With DD-PBE0 on HSE06 geometries, we obtain for Fe on Ga's site in wurtzite GaN in P63mc (charge -1, spin 2, about Cs symmetry, nucleus: Ga with 4 N at 1.91 to 1.96 Å, 3.17 Å from the atom with the most spin, mean of 2 alike) (remark: the isotropic part lacks core polarization) a gallium-69 contact hyperfine constant of 11.5 MHz and a ⁶⁹Ga anisotropic hyperfine parameter b (A∥ = a + 2b) of 0.69 MHz.